DFT results

Within r²SCAN+rVV10, the reaction SiH2Cl* → SiHCl* + H* (decomposition of an adsorbed fragment; the group's H moves to a surface Si atom that is two bonds from its site, and its Si atom bonds to a surface Ge atom that is two bonds from its site) at the two atoms of one dimer (Si-SiH2Cl and Si-Cl) on otherwise clean pseudomorphic Si0.5Ge0.5(001)-2×1 on Si (−2.0% in-plane strain) (2.36 nm² cell) (remark: one random arrangement of the alloy; the saddle may be that of another motion) is found to have a R(H-Si) in the transition-state geometry, new bond of 1.51 Å, a R(Si-Ge) in the transition-state geometry, new bond of 4.79 Å, a TS bond length of the Si–H bond that is cleaved of 3.10 Å and a lower bound on the imaginary frequency of the transition state of 24 cm-1.
Within r²SCAN+rVV10, the reaction SiH2Cl* → SiHCl* + H* (decomposition of an adsorbed fragment; the group's H moves to a surface Si atom that is three or more bonds from its site, and its Si atom bonds to a surface C atom that is two bonds from its site) at the two atoms of one dimer (Si-SiH2Cl and Si-Cl) on otherwise clean Si(001)-2×1 with one C atom in the nearest like top site not bonded to the site (2.36 nm² cell) (remark: the reference surface relaxed to a lower form) is found to have a R(H-Si) in the transition-state geometry, new bond of 1.64 Å, a R(Si-C) in the transition-state geometry, new bond of 3.12 Å, a TS bond length of the Si–H bond that is cleaved of 1.85 Å and a lower bound on the imaginary frequency of the transition state of 396 cm-1.
The reaction SiH4(g) + Cl* → H* + SiH3Cl(g) (exchange with a surface group; the two bonds swap partners) at a surface Si atom that is rebonded to a step on Cl/Si(001)-(2×1) with rebonded SB-type steps (4.73 nm² cell) was studied in r²SCAN+rVV10, where its R(H-Si) in the transition-state geometry, new bond equals 1.61 Å, its R(Si-Cl) in the transition-state geometry, new bond equals 2.52 Å, its TS bond length of the H–Si bond that is cleaved equals 1.67 Å, its TS bond length of the Si–Cl bond that is cleaved equals 2.52 Å and its lower bound on the imaginary frequency of the transition state equals 254 cm-1.
The reaction GeH4(g) + Cl* → H* + GeH3Cl(g) (exchange with a surface group; the two bonds swap partners) at a surface Si atom on Cl-covered Si(001)-2×1, with one P atom just under the site (2.36 nm² cell) was studied in r²SCAN+rVV10, where its R(H-Si) in the transition-state geometry, new bond equals 1.51 Å, its R(Ge-Cl) in the transition-state geometry, new bond equals 2.75 Å, its TS bond length of the H–Ge bond that is cleaved equals 2.36 Å, its TS bond length of the Si–Cl bond that is cleaved equals 3.30 Å and its lower bound on the imaginary frequency of the transition state equals 214 cm-1.
Within r²SCAN+rVV10, the reaction O-H* + Si3H8 → O-SiH2(SiH3)* + SiH4 on amorphous Al2O3 with 7.2 OH per nm² (1.11 nm² cell) (remark: one patch of a glass that a learned potential made; other bonds change too; the slab has a lower form) is found to have a H–Si separation at the saddle point for the bond that forms of 2.24 Å, a Si–O separation at the saddle point for the bond that forms of 1.75 Å, a d_TS(O–H) of the bond cleaved in the reaction of 1.01 Å, an interatomic Si–Si distance at the TS for a bond that breaks of 2.86 Å and a lower bound on the imaginary frequency of the transition state of 163 cm-1.
Within r²SCAN+rVV10, the reaction SiH4 → SiH3* + H* on dehydrated a-SiO2 (1.4 free OH nm⁻², strained and exposed Si) (1.45 nm² cell) (remark: one patch of a glass that a learned potential made; the slab has a lower form) is found to have a H–Si separation at the saddle point for the bond that forms of 1.68 Å, a Si–O separation at the saddle point for the bond that forms of 2.12 Å, a d_TS(Si–O) of the bond cleaved in the reaction of 1.79 Å and a lower bound on the imaginary frequency of the transition state of 139 cm-1.
The reaction SiH4(g) + Cl* → H* + SiH3Cl(g) (exchange with a surface group; the two bonds swap partners) at a surface Si atom on Cl-terminated Si0.75Ge0.25(001)-(2×1), pseudomorphically strained to Si (−1.0%) (2.36 nm² cell) was studied in r²SCAN+rVV10 (remark: one random arrangement of the alloy), where its R(H-Si) in the transition-state geometry, new bond equals 1.62 Å, its R(Si-Cl) in the transition-state geometry, new bond equals 2.45 Å, its TS bond length of the H–Si bond that is cleaved equals 1.73 Å, its TS bond length of the Si–Cl bond that is cleaved equals 2.39 Å and its lower bound on the imaginary frequency of the transition state equals 315 cm-1.